First-principles data

single interstitial Rh atom in a-ZrO2, charge state 0, ground-state site in each structural model, averaged over models by r2SCAN (remark: not checked against measurements; a learned potential made the glass) -> E_sol vs. bulk Rh 2.29 eV, solution energy relative to a free rhodium atom -3.12 eV
Pt in Fm-3m, free-standing 1.13 nm thick (111) film, 5 atomic layers, with 7.5 Cl atoms/nm² adsorbed in an ordered layer on the top face, 300 K, current along [10-1] by PBEsol + non-self-consistent spin-orbit coupling (remark: not checked against measurements; the adsorbed atoms are so close that they probably repel and overlap) -> ballistic electrical conductance per unit width with a rigid -0.2 eV shift of the Fermi level 19.0 G₀/nm, ballistic electrical conductance per unit width with a rigid -0.1 eV shift of the Fermi level 19.5 G₀/nm, ballistic electrical conductance per unit width with a rigid +0.1 eV shift of the Fermi level 15.4 G₀/nm, ballistic electrical conductance per unit width with a rigid +0.2 eV shift of the Fermi level 13.9 G₀/nm
single interstitial Ge atom in a-Si4O5N2, charge state 0, averaged over cells by DD-PBE0 on r2SCAN geometries (remark: not checked against measurements; a learned potential made the glass) -> diffusion barrier for 10 Å of travel starting at the global-minimum site 3.72 eV
clean Si(001)-2×1 at an in-plane strain of +1.5%, reaction Pb (adatom) + Si (top layer) → Pb (top layer) + Si (adatom) (an adatom's exchange into the top layer), surface supercell of 2.44 nm² by r2SCAN+rVV10 (remark: not checked against measurements; a bare dimer is flat rather than buckled in some state; a structure isn't fully relaxed; its electronic state is in doubt; on this stretched face a flat dimer may be lower) -> activation barrier 1.81 eV, reverse activation energy 1.39 eV
a Ge dangling bond (backed by two Ge and one Si) near the interface of SiO2 on relaxed Si0.25Ge0.75(001), 0.5 Å into the Si0.25Ge0.75 from interface 2, total charge 0, reaction: Ge• + NH3 → Ge-NH2 + H by HISS (remark: one path at one site in one model; the bonds that change differ from those named; the released atom ends up bonded, not free; an end point may not be fully relaxed; not checked against measurements) -> energy at the top of the minimum-energy path relative to the unreacted neutral dangling bond and isolated NH3 1.22 eV, energy of the final state with respect to the neutral dangling bond plus free NH3 0.58 eV
gaseous MoO(NH2)3Cl by ωB97X-D3(BJ) -> μ 2.70 D
bare Cu(111), F atom (in F5Mo; bonded to Mo, and to Cu of the surface; F-Mo 1.94 Å, F-surface Cu 2.14 Å; one of 2 alike) of the adsorbed product of the step MoF6 → MoF5* + F*, coverage 1.14 per nm² by r2SCAN ΔSCF on r2SCAN+rVV10 geometries (remark: not checked against measurements; may be in another magnetic state; the product may have lower forms) -> F 1s binding energy shift relative to F bonded to Mo in gas-phase MoF6 (work function of the adsorbate-free surface added) -5.05 eV, F 1s BE shift, initial-state part (adsorbate-free surface WF added, reference: F bonded to Mo in gas-phase MoF6) -1.29 eV, F 1s BE shift due to final-state effects, referenced to F bound to Mo in MoF6 vapor (WF of the adsorbate-free surface added to the BE) -3.76 eV
monoclinic HfO2 in P21/c, C on O's site next to Si on Hf's site, charge -1, spin 1/2, on the O site with 4 Hf at a mean 2.20 Å, about C1 symmetry by HSE06 (remark: this charge is never the stable one) -> total spin population on the C atoms 0.71 electrons, total spin population on the Hf atoms 0.10 electrons, total spin population on the O atoms 0.18 electrons, total spin population on the Si atoms 0.00 electrons
gaseous YPhCl2, name: dichloro(phenyl)yttrium by binary-encounter-Bethe (BEB) theory on G0W0 levels//ωB97X-D3(BJ) (remark: not checked against measurements) -> peak electron-impact total ionization cross section (TICS) 25.3 Å², energy of the electron-impact ionisation cross-section maximum 69 eV
Ge(100)-(2×1) with coadsorbed SH and H (one pair per dimer, all SH along one edge of the dimer row), band of the Ge-S stretch of SH bonded to Ge (4 modes per cell), simulation cell of 1.3 nm² by rev-vdW-DF2 -> avg. bond length (stretching bonds) 2.268 angstrom
amorphous-phase InGaZnO4, O atom (bonded to 3 In and 1 Zn; to 2 In and 2 Zn without the defect; 2.92 Å from the defect) at an O vacancy with one H 4.2 Å away (charge -1; as H on metal; the missing O was bonded to 2 In, 1 Ga and 1 Zn; the metals nearest to the vacant site are In at 1.6 Å, In at 2.0 Å, Zn at 2.2 Å, Ga at 3.3 Å and Ga at 3.4 Å) by r2SCAN (remark: not checked against measurements; a learned potential made the glass; metals trap two of the electrons, and in HSE06 such forms are almost never as stable as charge +1; without the cell's charged background, about 0.2 eV higher per unit of positive charge; with the core hole its sign may differ) -> O 1s binding energy shift in the initial-state approximation, relative to the O mean in the pristine film -0.16 eV, ΔE_B(O 1s, initial state) with respect to the same site in the defect-free cell 0.35 eV
pristine W(110), Hf atom (bonded to 3 N and C, and to 3 W of the surface) of intact adsorbed HfCp(NMe2)3, coverage = 0.88/nm2 by PBEsol ΔSCF on r2SCAN+rVV10 geometries (remark: not checked against measurements; partly dissociated, with a bond stretched by over 18%; less sure for a transition metal in a compound) -> core-level Hf 4f7/2 binding-energy shift (relative to Hf bonded to 3 N and 5 C in gaseous HfCp(NMe2)3, after adding the adsorbate-free surface's work function) -0.44 eV